{"formula": "Ac2H2ClFI2", "sg": "R3m, rhombohedral", "case": "superlattice, 2/2 stacking", "xc": "r2SCAN+D3(BJ)", "ΔHf [eV per atom]": -2.19}
{"formula": "RbAuC2", "sg": "P4/mmm, tetragonal", "xc": "PBEsol", "median optical transition energy [eV]": 4.714}
{"formula": "TlKCdO2", "sg": "I4mm, tetragonal", "xc": "r2SCAN", "volume per atom [Å3/atom]": 21.4}
{"formula": "Ca2Pb4Te3Se3", "sg": "Pmmn, orthorhombic", "case": "superlattice, 2/2 stacking", "xc": "PBEsol", "volume per atom [Å3/atom]": 30.4}
{"formula": "ZrSi2", "sg": "Cmcm, orthorhombic", "xc": "r2SCAN", "density of states within about 0.4 eV of the Fermi energy [states/eV per atom]": 0.255}
{"formula": "Mn10FeCo", "sg": "Cmmm, orthorhombic", "case": "superlattice, 1/1 stacking", "xc": "PBEsol", "remark": "doubtful", "average distance from Fe to its 12 nearest neighbors [Å]": 2.443}
{"formula": "SiS2", "case": "sheet", "xc": "HSE06+D3", "ionisation energy [eV]": 7.03}
{"formula": "Mg2CoZn3", "sg": "R-3m, rhombohedral", "xc": "HSE03", "calculated bandgap [eV]": 0.00}
{"formula": "La2Lu2SiGeO", "sg": "I4mm, tetragonal", "case": "superlattice, 1/1 stacking", "xc": "SevenNet-l3i5 (machine-learned potential)", "Voigt–Reuss–Hill shear modulus [GPa]": 33.75, "VRH Young's modulus [GPa]": 90.36, "highest Γ-point phonon frequency of the simulation cell [cm-1]": 301.9, "Poisson's ratio (Voigt–Reuss–Hill average)": 0.339, "speed of sound (longitudinal, polycrystalline) [km s⁻¹]": 4.264, "polycrystalline shear wave velocity [km s⁻¹]": 2.105}
{"formula": "BaSrFe2Co2P4", "sg": "C222, orthorhombic", "case": "superlattice, 2/2 stacking", "xc": "PBEsol", "ΔHf [eV per atom]": -0.94}
{"formula": "Y5P", "sg": "R-3m, rhombohedral", "xc": "N12", "density of states within about 0.4 eV of the Fermi energy [states/eV per atom]": 1.315}
{"formula": "Co4PtNi", "sg": "P6/mmm, hexagonal", "xc": "LDA", "net spin moment [μB/atom]": 1.29}